Ni4Cu20Be22PbSn [P4mm] by r2SCAN meta-GGA (remark: the magnetic order is undecided) -> net magnetization 0.0 μB/atom
LiCuAl [P3m1, no. 156] by r2SCAN, at 300 K with vibrations -> phonon-corrected volume V at 300 K from the r2SCAN meta-GGA 13.37 A^3/atom